* Ge3MoSi3W2 [I4mm], (110) facet, film thickness 4.6 Å: HSE06 (remark: doubtful: it includes the strain energy of another functional's geometry) surface energy σ 2.18 J m-2
* Au2GaSr [P6_3/mmc]: PET-OMAD-S (machine-learned potential) (remark: without LO-TO splitting) highest Γ-point phonon frequency 156 1/cm
* HfPt7 [I4/mmm], (100) facet, film thickness 3.9 Å: PBEsol density of states within about 0.2 eV of the Fermi energy 1.277 states/eV per atom
* ordered SnS0.25Se0.5Te0.25 [P4mm]: PET-OMat-S (machine-learned potential) cell volume per atom 28.9 Å3/atom
* AuCuIn [I4/mmm], (001) facet, film thickness 6.8 Å: rMS-RPBEl density of states within about 0.2 eV of the Fermi energy 0.467 states/eV per atom
* Cs2F6NaV [R-3m], neutral vanadium vacancy defect (site 2 of 2), supercell of 40 atoms: LC-ωPBE (remark: doubtful) theoretical width of the largest electronic gap close to E_F 1.520 eV
* Hf2RuTa [P4/mmm], Sc replacing Hf, 1 in every 16 substituted: HSE06 (remark: doubtful: it includes the strain energy of another functional's geometry) substitutional energy 0.05 eV
* NbRhTaTi [F-43m]: PBEsol formation energy from the elements -0.35 eV per atom
* Ca4HfN8Nb3 [R-3m], neutral Nb vacancy defect, 32-site supercell, all Δμ = 0 relative to the elemental phases: r2SCAN+SOC (remark: doubtful: it includes the strain energy of another functional's geometry) defect formation enthalpy ΔH_f 5.85 eV
* Ca3InO [Pm-3m], neutral In vacancy defect, supercell of 35 atoms: HSE06 density of states within about 0.4 eV of the Fermi energy 0.366 states/eV per atom
* CoMnRuV [F-43m], (110) facet, film thickness 8.2 Å: r2SCAN+rVV10 (remark: doubtful) theoretical bandgap energy 0.00 eV
* Br2ClK [Cm], S replacing Br (3-fold site), 1 in every 16 substituted: DD-r2SCANH theoretical gap between the highest occupied and lowest unoccupied levels 3.438 eV, cell spin magnetic moment 1 μB, largest local spin magnetic moment μ_spin 0.490 μB
* AlCuNiZr [F-43m], Fe replacing Cu, 1 in every 8 substituted: r2SCAN (remark: doubtful) cell spin magnetic moment 2.465 μB, largest local spin magnetic moment μ_spin 2.047 μB
* FeMnNi3Pd2Pt [Pmmm]: SOGGA11 density of states within about 0.4 eV of the Fermi energy 0.853 states/eV per atom, spin polarization near the Fermi level -20.54 %, largest local spin magnetic moment μ_spin 3.447 μB
* BS3Tl3 [P2_1/m], Co replacing B, 1 in every 4 substituted: r2SCAN cell spin magnetic moment 4 μB, largest local spin magnetic moment μ_spin 2.455 μB
* GeSeTe [I2_12_12_1]: GW (G0W0 from r2SCAN) median energy of optical transitions 4.543 eV
* MnAu3Al2 [C2/m], Mo substituting for Mn, 1 in 6: PBEsol (remark: not the ground state; doubtful) density of states within about 0.4 eV of the Fermi energy 0.391 states/eV per atom, spin polarization near the Fermi level -8.48 %, cell spin magnetic moment 17.47 μB, largest local spin magnetic moment μ_spin 3.829 μB
* C2Mg [P4_2/mnm], Rh replacing Mg, 1 in every 16 substituted: HSE06 theoretical width of the largest electronic gap close to E_F 2.899 eV, theoretical gap between the highest occupied and lowest unoccupied levels 2.899 eV, cell spin magnetic moment 1 μB, largest local spin magnetic moment μ_spin 0.732 μB
* ordered In0.5Ga0.5As [I-42d], (110) facet, film thickness 6.2 Å: HSEsol theoretical direct band gap 1.317 eV; vs lab value: In0.5Ga0.5As (alloy, F-43m): band gap = 0.72 eV (polycrystal, 300 K, direct, n = 5e16 to 2.5e18 cm-3, photoconductivity)
* AuInY [P-62m], (10-10) facet, film thickness 13.2 Å: r2SCAN+SOC (remark: doubtful: it includes the strain energy of another functional's geometry) surface energy σ 1.38 J m-2
* Ag2Ba4Pt [P-1]: HSE06 density of states within about 0.4 eV of the Fermi energy 0.515 states/eV per atom
* Be2Re, (10-10) thin film, slab thickness of about 11 Å: r2SCAN work function Φ 4.58 eV
* F6NbZn [P312], neutral F self-interstitial, supercell of 24 atoms: HSE06 (remark: doubtful: the run may have ended in a false, metastable or unconverged electronic or spin state) density of states within about 0.4 eV of the Fermi energy 0.291 states/eV per atom
* H2S2SeTh2 [R-3m]: optB86b-vdW theoretical direct band gap 2.637 eV
* monoclinic Cl3CsSn, (001) facet, film thickness 23.0 Å: r2SCAN (remark: doubtful: it includes the strain energy of another functional's geometry) surface energy σ 0.07 J m-2
* YCuS2 [P3m1], (11-20) surface, 7.7 Å film: vdW-DF-cx (remark: doubtful: it includes the strain energy of another functional's geometry) surface energy σ 0.92 J m-2
* RuTlOCl4, S substituting for Cl in a sheet, 1 in 16: optPBE-vdW (remark: doubtful) work function Φ 6.65 eV
* SrAsH [R3m], neutral O interstitial, 48-atom cell: r2SCAN theoretical width of the largest electronic gap close to E_F 1.067 eV, theoretical gap between the highest occupied and lowest unoccupied levels 1.067 eV
* Ir3MgSb4Sr2 [P-4m2], neutral Sb-on-Ir antisite (4-fold site), supercell of 30 atoms: rev-vdW-DF2 density of states within about 0.4 eV of the Fermi energy 0.396 states/eV per atom
* In2PdRh3Y2 [P3m1], neutral Pd-on-Rh antisite (next to 3 In, 1 Pd, 3 Rh and 4 Y), 32-site supercell, all Δμ = 0 relative to the elemental phases: PBEsol defect formation enthalpy ΔH_f -0.54 eV
* Zr2VTe6, neutral Te vacancy (next to 2 V and 1 Zr) in a sheet, 27-atom cell: PBEsol thickness t measured between outermost atomic centres 3.814 Å, mean outward NN displacement Δr around the defect 0.352 Å, largest displacement magnitude among host-lattice atoms 0.393 Å
* Ti4Ir7Ge6 [Im-3m], neutral Ge-on-Ti antisite, 34-atom cell: LDA (remark: doubtful: the average over energy may be far from the value at the Fermi level itself, and can even change the other way) density of states within about 0.4 eV of the Fermi energy 0.565 states/eV per atom